a-ZrO₂ covered by V₃Tc; r2SCAN meta-GGA (remark: a learned potential made the glass); work function of the parted electrode: 3.952 eV; unrelaxed work of separation: 3.486 J/m²
La3Os on amorphous ZrO2; r2SCAN meta-GGA (remark: a learned potential made the glass); work function of the parted electrode: 2.687 eV